Simulation summary

the reaction MoH2Cp2* → MoH2(Cp)* + (Cp)* on Mo(321) precovered with 1.8 (Cp) per nm², 1.67 nm² cell; harmonic transition-state theory on RPBE//rev-vdW-DF2 (remark: the barrier may be far too high, as the path may not begin at the reactant's lowest pose; any barrier to entering the layer is left out; may be too fast, as any rise to the separated fragments isn't counted); log10 of the reactive sticking coefficient at 300 °C, neglecting site blocking by the layer: -5.5
HCOOH* dissociation to COOH* and H* on the Rh(111) surface at a Cp precoverage of 1.9 nm⁻², 1.57 nm² of surface per periodic cell; harmonic transition-state theory on RPBE//rev-vdW-DF2 (remark: any barrier to entering the layer is left out); log10 of the reactive sticking coefficient at 300 °C, neglecting site blocking by the layer: -9.3
acac ligand detachment from Ru(acac)3* to give Ru(acac)2* + acac* on Ru(10-15) with B preadsorbed at 10.6 × 10¹⁴ atoms/cm², 1.69 nm² cell, acac: acetylacetonate; harmonic transition-state theory on r²SCAN+rVV10//rev-vdW-DF2 (remark: the same calculation in rev-vdW-DF2 missed its lab check on clean surfaces' barriers; the surface itself rearranges; the search may have missed a lower arrangement of the layer; DFT didn't follow the whole path; may be too fast, as any rise to the separated fragments isn't counted); base-10 logarithm of the reactive sticking coefficient at 300 °C: 0.0